DFT (LDA) predicts that a (001) film of Mg2Pd2Ga3 (about 12 Å thick (on the ordered crystal's own axes)) has a work function of 4.15 eV. DFT (r2SCAN) gives a neutral missing Fe atom (site 1 of 4) in Fe₁₅Ni intermetallic in Pm3̄m (32-atom host supercell) a mean outward shift of the defect site's first shell of neighbours of -0.126 Å and a largest shift of a host atom of 0.126 Å. DFT (r2SCAN) predicts that the (0001) surface of neptunium bromide (NpBr₃) in P6₃/m (4.4 Å thick layer) (remark: doubtful: it includes the strain energy of another functional's geometry) has a surface energy of 0.02 J/m². DFT (PBEsol) gives Ga₂CaSiN₄ in I4̄2m a volume of 11.6 Å³ per atom. hybrid DFT (HSE06) predicts that Si replacing Sb in a sheet of Bi₄Sb₂SeTe₈ (1 of 4 replaced) has a calculated widest gap near the Fermi level of 0.578 eV and a calculated gap between filled and empty levels of 0.000 eV. DFT (PBEsol) gives the (010) surface of lanthanum molybdenum carbide (La₂Mo₂C₃) in C2/m (8.6 Å thick layer) a calculated band gap of 0.00 eV. vdW-DF3-opt1 gives the (010) surface of scandium sulfide (Sc₂S₃) in Fddd (5.1 Å thick layer) a calculated smallest direct gap of 1.695 eV. As measured, bulk Sc2S3 (Fddd) has a band gap of 2.8 eV. DFT (r2SCAN) gives beryllium mercury zinc telluride (Be₃HgZn₂Te₆) in P3m1 a lattice constant a of 4.191 Å and a lattice constant c of 20.99 Å. SCAN+rVV10 gives Cd replacing Mg (next to 1 Mg, 9 Ni, 3 Rh and 3 Y) in Mg₃YRhNi₇ intermetallic in Cm (1 of 9 replaced) (remark: doubtful: it includes the strain energy of another functional's geometry) a substitution energy of 0.63 eV. hybrid DFT (HSE06) predicts that the (110) surface of RhAuCu₂ intermetallic in P4/mmm (3.9 Å thick layer) has a calculated band gap of 0.00 eV. SCAN predicts that Cd replacing Sc in ScMgNO in P4/mmm (1 of 8 replaced) (remark: doubtful: it includes the strain energy of another functional's geometry) has a substitution energy of 6.75 eV. optB88-vdW predicts that a neutral In-on-Al antisite defect (3-fold site) in Al₂In₄N₅As in Cm (pure-element reservoirs, 36-atom supercell) (remark: doubtful: it includes the strain energy of another functional's geometry) has a formation energy of 2.83 eV. DFT (r2SCAN) predicts that the (112̄0) surface of BaPdAgZn intermetallic in R3m (4.5 Å thick layer) has a density of states within about 0.2 eV of the Fermi level of 0.451 states/eV per atom. DFT (LDA) gives hafnium titanium selenide (HfTiSe₄) in P2/m a density of states within about 0.4 eV of the Fermi level of 0.297 states/eV per atom. SevenNet-l3i5+D3(BJ) (machine-learned potential) predicts that vanadium replacing Sn in stannite SnCdCu₂S₄ in I4̄2m (1 of 4 replaced) has a substitution energy of -0.48 eV. DFT (r2SCAN) predicts that Ag replacing Au in yttrium gold telluride (Y₇Au₂Te₂) in Imm2 (1 of 6 replaced) has a lattice constant a of 4.069 Å, a lattice constant b of 15.63 Å, a lattice constant c of 9.781 Å, a mean distance from the doped site to its 7 nearest neighbours of 3.031 Å and a change in volume per atom of 0.188 %. hybrid DFT (HSE06) gives Ag₂CaGeS₄ in I222 a lattice constant a of 6.800 Å, a lattice constant b of 7.358 Å, a lattice constant c of 7.143 Å, a density of 4.244 g/cm³, a mean distance to the nearest neighbour of 2.367 Å and a mean distance from Ca to its 8 nearest neighbours of 3.182 Å. vdW-DF-cx predicts that the (112̄0) surface of Ag₃Cu intermetallic in R3̄m (4.2 Å thick layer) (remark: doubtful: it includes the strain energy of another functional's geometry) has a surface energy of 1.56 J/m². DFT (LDA) predicts that Sb replacing Ti in barium zirconium titanium oxide (Ba₂ZrTiO₆) in Fm3̄m (1 of 4 replaced) (remark: doubtful: it includes the strain energy of another functional's geometry) has a substitution energy of 5.81 eV. DFT (PBEsol) predicts that the (112̄0) surface of praseodymium thallium telluride (PrTlTe₂) in R3̄m (4.5 Å thick layer) has an ionization potential of 4.41 eV. TM gives N replacing O in barium lanthanum tantalum oxide (Ba₂LaTaO₆) in R3̄ (1 of 18 replaced) a net spin moment of the cell of 1 μB and a largest spin moment on one atom of 0.512 μB. DFT (r2SCAN) predicts that B19 IrW(001) surface (9.6 Å thick layer) has a work function of 5.15 eV. MS0 gives IrPt₂ intermetallic in P3̄m1 (remark: doubtful: it includes the strain energy of another functional's geometry) a formation energy of 0.07 eV per atom. DFT (PBEsol) gives a neutral Y-on-Ni antisite defect (site 3 of 4) in Y₃PtNi₈ intermetallic in Cm (36-atom host supercell) (remark: doubtful: it relaxed to a cell whose proportions differ from the given one's by over 8%) a density of states within about 0.4 eV of the Fermi level of 0.892 states/eV per atom.